Calculated properties

According to DFT-r2SCAN, the Mg_{Ga}–Li_{i} complex in zincblende AsGa (F-43m) (charge 0) has a 2-atom average of the Ga net atomic charge (Bader) at 5.9 Å from the defect center of 0.68 e. According to DFT-r2SCAN, the N_{P}–S_{P} complex in cubic GaP (charge +1, atom: Ga with 1 N at 2.02 Å, 2 P at 2.37 Å and 1 S at 2.52 Å, 2.0 Å from the defect) has a ground-state Bader charge of Ga of 1.04 e and a change in Ga Bader charge relative to the perfect crystal of 0.24 e.